Within RPBE, calcite-type cadmium carbonate (+1.5% equibiaxial strain in (0001)) is found to have a hole mass (harmonic mean over directions) of 2.012 m_e, an energy relative to the unstrained cell of 2.483 meV/atom and a mean in-plane stress, positive in tension of 2.087 GPa.